Calculated properties

NbO2I (P2_1/m, no. 11) / HSE / calculated direct band gap 1.97 eV
actinium iridium phosphide (AcIr2P) (Cmcm, no. 63) / r²SCAN / magnetization M 0.00 Bohr magnetons per atom
potassium barium phosphide (KBaP7) (P2_1/m, no. 11) / r²SCAN+rVV10 / volume 29.7 Å3/atom
GaAl3As4 (P3m1) / HSE06+D3 / E_f -0.51 eV atom⁻¹